crystal  symmetry  case  theory  result
HfOSe  P4/nmm  on the lattice of HfOS  r2SCAN meta-GGA  mean distance to the nearest neighbour 2.352 Å; mean distance from the Se site to its 13 nearest neighbours 2.895 Å
hexagonal Sc$_{3}$CoAl$_{3}$Ge$_{2}$  P$\bar{6}$2m  +1.5% biaxial strain in the (10-10) plane, other dimensions held  r2SCAN meta-GGA  mean distance to the nearest neighbour 2.600 Å; shortest distance from Al to its first shell of neighbours 2.535 Å; longest distance from Al to its first shell of neighbours 2.682 Å
rock-salt CaO  Fm-3m  +4.5% shear strain between [110] and [001]  r2SCAN meta-GGA  mean distance to the nearest neighbour 2.405 Å; shortest distance from Ca to its first shell of neighbours 2.405 Å; longest distance from Ca to its first shell of neighbours 2.405 Å
Fr2AsIBr4  I4mm  at the lattice parameters of Fr2PIBr4  r2SCAN meta-GGA  mean distance to the nearest neighbour 2.945 Å; mean distance from the As site to its 5 nearest neighbours 2.653 Å